First-principles data

According to HSE06, V3Rh2Pt(110) (space group P4/mmm) (5.7 Å film) has a calculated band gap of 0.00 eV.

According to r2SCAN+SOC, Ag2Cu3(101) (space group I4/mmm) (8.2 Å film) has a calculated band gap of 0.00 eV.

At the HSEsol level, a neutral Sc vacancy (VSc) in Y3Sc2 (space group R-3m) (35-atom cell) shows a density of states within about 0.4 eV of the Fermi level of 1.331 states/eV per atom.

According to HSE06+D3(BJ), a S atom occupying a Se lattice site (SSe) (site 7 of 7) in Pt3ZrTeSe7 (space group P3m1) (1 in 21) (remark: doubtful: the average over energy may be far from the value at the Fermi level itself, and can even change the other way) has a density of states within about 0.4 eV of the Fermi level of 0.181 states/eV per atom.

According to PBEsol, FePt4Zn(110) (space group P4/mmm) (5.8 Å film) has a surface energy of 2.28 J/m2.

According to OFR2, Cu2SiTe3 (space group Cc) (remark: doubtful: it includes the strain energy of another functional's geometry) has a formation energy of -0.07 eV/atom.

According to HSE06, barium metatitanate (space group C2221) has a calculated widest gap near the Fermi level of 3.602 eV and a calculated gap between filled and empty levels of 3.602 eV. In experiments on BaTiO3 (perovskite, P4mm), the band gap is 3.3 eV (approximate).

At the PBEsol level, ordered RhIn0.125Ga0.125Al0.75 (space group I4/mmm) shows a density of states within about 0.4 eV of the Fermi level of 0.374 states/eV per atom and an energy of mixing from Rh4GaAl3 and Rh4InAl3 in the P4/mmm structure of 3.623 meV/atom.